| formula | symmetry | method | elastic constant (C11) [GPa] | elastic constant (C12) [GPa] | elastic constant (C13) [GPa] | elastic constant (C33) [GPa] | elastic constant (C44) [GPa] | elastic constant (C15) [GPa] |
|---|---|---|---|---|---|---|---|---|
| CrTmTeO6 | No. 163 | r2SCAN+U | 322 | 136 | 114 | 210 | 99.0 | 21.6 |